Computed values

- tetragonal BaTiO3 (P4mm): HSE06 computed VBM–CBM gap 3.35 eV [experiment: band gap 3.2 eV (tetragonal, approximate)]
- tetragonal Co2FeSi (P42/mmc, no. 131): r²SCAN computed VBM–CBM gap 0.00 eV
- TaTi5O12 (C2/m): BEEF-vdW computed VBM–CBM gap 0.00 eV
- trigonal CdHg2SeTe2 (P3m1, no. 156): r²SCAN computed VBM–CBM gap 0.00 eV